DFT results

Formula & Case & Theory & Remark & Result \\
\hline
interstitial O near the a-ZrO$_2$/a-Al$_2$O$_3$ interface & 3.2 Å into the amorphous ZrO2 from interface 2, bonded to 2 O at charge +2, bonded to 3 Zr at charge -2 & HISS & one site in one model; the same calculation in HSE06 missed its lab check & transition level above valence band of amorphous ZrO2 (+1/0) 1.74 eV; transition level above valence band of amorphous ZrO2 (0/-2) 2.28 eV \\
O vacancy near the amorphous ZrO$_2$/amorphous SiO$_2$ interface & 3.0 Å into the amorphous ZrO2 from interface 2, at a site bonded to 4 Zr & r2SCAN meta-GGA & one site in one model; the glass itself may hold the carrier; a lower structure may be missing; the same calculation in HSE06 missed its lab check & transition level above valence band of amorphous ZrO2 (+2/0) 3.94 eV \\